Calculated properties

Calculations on FeH2P2O7 [C2/c] (at 300 K) with r2SCAN+U yield a wavenumber below which modes carry 50% of the heat in a polycrystal with 100 nm grains of 77 cm⁻¹ and a wavenumber below which modes carry 90% of the heat in a polycrystal with 100 nm grains of 202 cm⁻¹.
With r2SCAN with spin–orbit coupling, we obtain for Hf3V2Ge3 [P63/mcm] an anisotropy energy E_ani of -1.8 meV per magnetic atom.
With HSE06 with spin–orbit coupling, we obtain for AsSeI [P21/c, monoclinic] a σ/τ (undoped, 900 K) of 4.4e-05 ×10¹⁸ per Ω m s.
Calculations on a N-on-Zn antisite defect (NZn) in wurtsalt ZnZrN2 with r2SCAN with HSE06 band edges yield a classical hole capture barrier from the configuration coordinate diagram (initial charge +2) of 0.04 eV.
Calculations on WCrRhIr [Pmmm] with r2SCAN meta-GGA yield an electric field gradient V_zz at Ir of -3.51 ×10²¹ V/m², a (V_xx − V_yy)/V_zz at the Ir site of 0.30, an absolute value of the nuclear quadrupole coupling constant of iridium of 69.2 MHz and a maximum iridium nuclear quadrupole resonance (NQR) frequency of 35.1 MHz.
Calculations on Sr4AuN2 [Cmcm, orthorhombic] with r2SCAN+rVV10 yield an electric field gradient V_zz at Au of 14.1 ×10²¹ V/m², a (V_xx − V_yy)/V_zz at the Au site of 0.80, an absolute value of the nuclear quadrupole coupling constant of gold of 187 MHz and a maximum gold nuclear quadrupole resonance (NQR) frequency of 103 MHz.
With r2SCAN+U, we obtain for CaCoO(AsO4) [P212121, orthorhombic] an incompressibility of 83 GPa.
Calculations on interstitial Zn (Zn_i) in zinc metagermanate ilmenite (at the allowed chemical potentials that minimize its formation energy) with r2SCAN with HSE06 band edges (remark: further charges may be stable) yield a formation energy with the Fermi level at midgap of 0.36 eV.
With r2SCAN meta-GGA, we obtain for Li2BiIrO6 [R3, rhombohedral] an absolute value of the nuclear quadrupole coupling constant of iridium of 54.1 MHz and a maximum iridium nuclear quadrupole resonance (NQR) frequency of 27.0 MHz.
Calculations on BiCrO3 [P21/c] with r2SCAN with spin–orbit coupling yield an orbital magnetic moment of chromium with spins along [1 0 0.35] of -0.031 μ_B.
With r2SCAN with spin–orbit coupling, we obtain for V3WFe2 [Cmmm, orthorhombic] a magnetocrystalline anisotropy constant of 0.29 MJ/m³, an anisotropy energy E_ani of 0.029 meV per magnetic atom, an anisotropy field B_a of 3.3 T, a magnetic hardness parameter of 2.76 and a theoretical maximum energy product of 10 kJ/m³.
With HSE06 hybrid DFT, we obtain for K6OCl3 [R-3c, rhombohedral] a computed band gap of 0.77 eV.
With r2SCAN meta-GGA, we obtain for VCu5Zn4 [P4/mmm, tetragonal] an E above hull of 32 meV atom⁻¹.
With r2SCAN+rVV10 with dielectric-dependent hybrid r2SCAN band edges, we obtain for the MgSiAs2(001)/InGaP2(001) [zincblende (100)] heterojunction, fit 3 (remark: not checked against measurements) a valence band lineup (MgSiAs2 measured from InGaP2) of 0.00 eV and a conduction band lineup (MgSiAs2 measured from InGaP2) of 0.08 eV.
With HSE06 hybrid DFT, we obtain for a vacancy on the B sublattice (VB) in zinc-blende boron phosphide [F-43m, cubic] (remark: further charges may be stable) a ZPL of the conduction-band-to-defect transition (initial charge state 0) of 1.13 eV, a reorganization energy for electron capture by the q = 0 defect of 0.14 eV, a ⟨ħω⟩ (e⁻ capture, initial q = 0) of 73 meV, a luminescence peak if a centre of charge 0 captures an electron radiatively of 0.99 eV and an emission bandwidth at 300 K for electron capture by a center of charge 0 of 0.25 eV.
Calculations on Co on Sn's site in MgSnN2 [Pna21] with r2SCAN with HSE06 band edges yield a transition level ε(2+/+) measured from the VBM of 0.17 eV and a transition level ε(0/-) measured down from the CBM of 0.43 eV.
With r2SCAN with spin–orbit coupling, we obtain for CB electrons in yttrium oxytungstate (Y2WO6) [P212121, orthorhombic] (remark: The electrons are so heavy that they may hop rather than move in bands, which the calculation assumes) a maximum power factor divided by relaxation time at 300 K of 3.4 ×10¹⁰ W/(m K² s), a maximum power factor divided by relaxation time at 600 K of 3.5 ×10¹⁰ W/(m K² s) and a maximum power factor divided by relaxation time at 900 K of 3.4 ×10¹⁰ W/(m K² s).
With HSE06 with spin–orbit coupling, we obtain for electrons in Pd2Sb [Cmc21] a maximum power factor divided by relaxation time at 300 K of 0.24 ×10¹⁰ W/(m K² s).
Calculations on the 197Au nuclear gamma resonance (NGR) spectrum of TaAu3Po4 [P-43m, cubic] with r2SCAN+rVV10 yield a ΔE_Q(Au) of -1.34 mm/s, an electric field gradient V_zz at Au of -12.7 ×10²¹ V/m² and a (V_xx − V_yy)/V_zz at the Au site of 0.00.
Calculations on TcSCl3 [P-1, triclinic] with r2SCAN+rVV10 yield a formation enthalpy of -0.83 eV per atom.
With r2SCAN meta-GGA, we obtain for Cr2IrC [P63/mmc] an electric field gradient V_zz at Ir of -9.27 ×10²¹ V/m² and a (V_xx − V_yy)/V_zz at the Ir site of 0.06.
Calculations on Zr2Ni3AuAl2 [P3m1, trigonal] with r2SCAN meta-GGA yield an electric field gradient V_zz at Au of -12.4 ×10²¹ V/m², a (V_xx − V_yy)/V_zz at the Au site of 0.00, an absolute value of the nuclear quadrupole coupling constant of gold of 164 MHz and a maximum gold nuclear quadrupole resonance (NQR) frequency of 82.1 MHz.
With HSE06 hybrid DFT, we obtain for MgGaF6 [Fm-3m] a largest unsigned sphere-projected magnetic moment among fluorine sites of 0.17 μ_B.
Calculations on holes in AgCu3In4Te8 [P1] with r2SCAN with spin–orbit coupling (remark: The undoped crystal's own electrons and holes change the coefficient by 10 μV/K or more up to 10¹⁸ per cm³ at 600 K and up to 10¹⁹ at 900 K, and the second set's often at heavier doping and lower temperature too. Those values, of which some even have their sign reversed, hang on the gap, and on giving electrons and holes the same relaxation time. r2SCAN usually makes a gap too narrow. HSE06 gives these bands a gap of 0.75 eV) yield a Seebeck coefficient α for a doping density of 1e+21/cm³ at 300 K of 27 μV/K.